{"compound": "YCu6O8", "space_group": "Fm-3m", "system": "neutral O vacancy, 60-atom cell, from the pure elements", "method": "BEEF-vdW", "remark": "doubtful: it includes the strain energy of another functional's geometry", "E_f [eV]": 1.75}
{"compound": "GaAlAs2", "space_group": "Pm", "system": "neutral V_Ga (site 1 of 3), relative to the pure elements, supercell of 48 atoms", "method": "r2SCAN+SOC", "remark": "doubtful: it includes the strain energy of another functional's geometry", "E_f [eV]": 4.13}
{"compound": "Rh5PdSe8", "space_group": "I-4m2", "system": "neutral V_Rh (4-fold site), relative to the pure elements, supercell of 28 atoms", "method": "r²SCAN", "E_f [eV]": 0.69}
{"compound": "Hf4Se5Te3", "space_group": "Pm", "system": "neutral Te_i, relative to the pure elements, supercell of 24 atoms", "method": "LDA", "remark": "doubtful: it includes the strain energy of another functional's geometry", "E_f [eV]": 2.05}
{"compound": "CsSrF3", "space_group": "P4/mbm", "system": "neutral Sr-on-Cs antisite, 40-atom cell, from the pure elements", "method": "GGA-PBEsol", "E_f [eV]": 0.93}
{"compound": "MgZn3O4", "space_group": "Cmmm", "system": "neutral V_O (next to 1 Mg and 5 Zn), relative to the pure elements, supercell of 32 atoms", "method": "SevenNet-l3i5 (machine-learned potential)", "E_f [eV]": 4.32}
{"compound": "SrRh6SiAs3", "space_group": "P-6m2", "system": "neutral As_i, relative to the pure elements, supercell of 33 atoms", "method": "rev-vdW-DF2", "remark": "doubtful: it includes the strain energy of another functional's geometry", "E_f [eV]": 5.13}
{"compound": "NaSeAsS", "space_group": "Cc", "system": "neutral S_Se, relative to the pure elements, supercell of 32 atoms", "method": "r²SCAN", "E_f [eV]": -0.10}
{"compound": "Zn6S5Se", "space_group": "Pm", "system": "neutral V_S (site 5 of 5), relative to the pure elements, supercell of 24 atoms", "method": "PET-OMat-S (machine-learned potential)", "E_f [eV]": 3.58}
{"compound": "CaAg6Al6", "space_group": "C2/m", "system": "neutral V_Al (site 2 of 2), relative to the pure elements, supercell of 26 atoms", "method": "r2SCAN+SOC", "remark": "doubtful: it includes the strain energy of another functional's geometry", "E_f [eV]": 0.59}
{"compound": "gamma-brass Cu9Al4", "system": "neutral V_Al (11-fold site), Al-rich case, periodic cell with 52 atoms", "method": "optB86b-vdW", "remark": "doubtful: it includes the strain energy of another functional's geometry", "E_f [eV]": 2.11}
{"compound": "EuFe4Sb12", "space_group": "Im-3", "system": "neutral Fe_i, relative to the pure elements, supercell of 34 atoms", "method": "r²SCAN", "remark": "not the ground state; doubtful", "E_f [eV]": 0.31}
{"compound": "La7Ir3", "space_group": "P63mc", "system": "neutral H_i, La-rich case, periodic cell with 40 atoms", "method": "r²SCAN", "E_f [eV]": -0.90}
{"compound": "In2Ga2Se3Te", "system": "neutral V_Ga (next to 1 In, 1 Se and 2 Te) in a sheet, relative to the pure elements, supercell of 32 atoms", "method": "r2SCAN+D4+SOC", "remark": "doubtful: it includes the strain energy of another functional's geometry", "E_f [eV]": 2.28}
{"compound": "FeIr6Pt", "space_group": "P4/mmm", "system": "neutral Fe vacancy, 32-atom cell, from the pure elements", "method": "rMS-RPBEl", "remark": "doubtful: it includes the strain energy of another functional's geometry", "E_f [eV]": 2.79}
{"compound": "Ta2PdC", "space_group": "R-3m", "system": "neutral C vacancy, 28-atom cell, from the pure elements", "method": "HSE", "remark": "doubtful: it includes the strain energy of another functional's geometry", "E_f [eV]": 2.46}